Calculated properties

crystal, space group, system, functional, result
tetragonal AlNiCoTi, P4mm, -, vdW-DF-cx, net magnetic moment 0.0 μB/atom
monoclinic HfGe₂TiO₈, C2/m, "+2% (010) biaxial strain, out-of-plane dimension fixed", PET-OMat-S (machine-learned potential), "energy relative to the unstrained cell 10.49 meV/atom; mean in-plane stress, positive in tension 7.322 GPa"
tetragonal HgMgSe₂, P4̄m2, -, r2SCAN meta-GGA, volume 28 Å³/atom
rhombohedral Al₂GaInSe₆, R3, -, MACE-MPA-0 (machine-learned potential), shear modulus (Hill average) 21.69 GPa; Young's modulus (Hill average) 58.39 GPa; elastic constant C11 102.4 GPa; elastic constant C12 57.22 GPa; elastic constant C13 37.74 GPa; elastic constant C33 101.1 GPa